Calculated properties

crystal  symmetry  theory  shear modulus [GPa]  Young's modulus [GPa]  Poisson ratio  density [g/cm³]  hydrostatic bulk modulus [GPa]  universal anisotropy index  experiment
La2Mg4RhAu  Amm2  r2SCAN  25.3  65.6  0.30  5.84  53.4  1.1  -
Ni$_{2}$RhBi$_{4}$  No. 12  r2SCAN  38.0  98.7  0.30  11.3  81.2  0.37  -
C9H10Br3NO  P-1  r2SCAN+rVV10  8.5  21.1  0.24  2.48  13.5  0.70  -
Fe2Rh6Ir  C2/m  r2SCAN  114  297  0.30  12.5  251  0.20  -
V6Mo5Pd  Immm  r2SCAN  91.3  242  0.33  8.67  233  0.58  -
ordered YTe$_{0.75}$S$_{0.25}$  No. 166  r2SCAN+rVV10  34.3  89.0  0.30  5.95  73.0  2.9  -
Pd$_{5}$AuZn$_{4}$  No. 123  r2SCAN  53.0  143  0.35  11.5  162  1.6  -
ordered YPd$_{2}$In$_{0.5}$Al$_{0.5}$  No. 164  r2SCAN  35.5  96.4  0.36  7.94  110  0.13  -
Tb3Cu4Si4  Immm  r2SCAN  81.5  198  0.21  7.58  115  0.10  -
ordered BaSe$_{0.75}$S$_{0.25}$  No. 65  r2SCAN+rVV10  24.3  61.1  0.26  4.82  42.0  1.1  -
PbTi$_{3}$O$_{7}$  No. 11  r2SCAN  73.3  189  0.29  5.74  147  0.36  density 5790 kg/m³, or 5.79 g/cm³ (monoclinic)
RuPt  No. 129  r2SCAN  146  377  0.29  17.1  298  0.34  -
CuGaSnS4  I-4  r2SCAN  25.9  65.2  0.26  4.10  44.7  0.92  -
Li$_{5}$SbO$_{5}$  No. 12  r2SCAN  71.8  175  0.22  3.69  102  0.42  -
ilmenite-type ZnMnO$_{3}$  -  r2SCAN+U  63.2  171  0.35  5.72  190  2.1  -
PdIrSe$_{6}$  No. 2  r2SCAN+rVV10  30.3  73.5  0.21  6.94  30.0  5.2  -
HfNbAs  No. 62  r2SCAN  92.7  236  0.27  10.7  172  0.45  -
CaLaNi$_{6}$Pt$_{2}$B$_{2}$  No. 191  r2SCAN  71.5  188  0.31  9.69  166  0.16  -
HfRh$_{3}$Zn$_{2}$  No. 164  r2SCAN  78.9  209  0.32  11.8  197  0.30  -
MgCuAuAl  No. 216  r2SCAN  36.1  97.7  0.36  8.49  113  4.7  -
La4BiPTe2  P2/m  r2SCAN+rVV10  33.4  84.9  0.27  6.63  61.4  1.9  -
Nb$_{4}$BC$_{2}$  No. 63  r2SCAN  140  357  0.27  7.64  261  0.15  -
La$_{2}$Ir$_{4}$Ge$_{3}$Sb  No. 115  r2SCAN  61.5  163  0.33  11.8  157  0.07  -
Sc2Pd3Ga  P-3m1  r2SCAN  17.2  49.4  0.44  7.99  132  7.0  -